First-principles data

We ran HSE06 hybrid DFT on monoclinic KLaTi2O6 [C2/m, no. 12] and found that its computed Eg is 5.15 eV.
We ran DFT-LDA on trigonal Cs2BaMnBr6 [P-3m1, no. 164] and found that its computed Eg is 1.90 eV.
We ran HSE06 hybrid DFT on delafossite CuAlO2 [R-3m] (+1% biaxial strain in the (10-10) plane) and found that its computed Eg is 3.35 eV.
When tetragonal RbK2OCl [P4/mbm, no. 127] is calculated with HSE06 hybrid DFT, the computed Eg is 2.20 eV.
We ran vdW-DF3-opt1 on monoclinic Zn4TaNbN6 [C2, no. 5] and found that its computed Eg is 1.60 eV.
We ran WC on trigonal Pt3CuAl2 [P3m1, no. 156] (+1.2% biaxial strain in the (0001) plane) and found that its computed Eg is 0.00 eV.
When thortveitite-type Sc2Ge2O7 is calculated with mTASK, the computed Eg is 6.28 eV.
We ran rSCAN on trigonal TaWN [P31m, no. 157] (on the lattice of TaNbN) and found that its computed Eg is 0.00 eV.
When trigonal Ga3Al3P5As [P3m1, no. 156] is calculated with rSCAN, the computed Eg is 1.60 eV.
We ran r2SCAN meta-GGA on trigonal TaMoSi4C6 [P3m1, no. 156] and found that its computed Eg is 0.00 eV.
We ran DFT (PBEsol) on monoclinic Bi4O2S2TeSe [Cm, no. 8] and found that its computed Eg is 0.59 eV.
When rhombohedral Ga3AlP3Sb [R3m, no. 160] (on the lattice of Ga3AlAs3Sb) is calculated with r2SCAN meta-GGA (remark: doubtful: the gap is so narrow that the bands may be crossed or inverted), the computed Eg is 0.14 eV.
When trigonal Hf3S2Se3Te [P3m1, no. 156] (-2.4% biaxial strain in the (0001) plane) is calculated with rVV10, the computed Eg is 0.00 eV.
We ran RS-DDH on monoclinic HgPtCl6 [C2/m, no. 12] (+3% uniaxial strain along [001]) and found that its computed Eg is 3.16 eV.
When orthorhombic TiHfCN [Pmm2, no. 25] (on the lattice of TiNbCN) is calculated with r2SCAN meta-GGA, the computed Eg is 0.00 eV.
We ran r²SCAN0 on Hg2OS [Cm] and found that its computed Eg is 0.77 eV.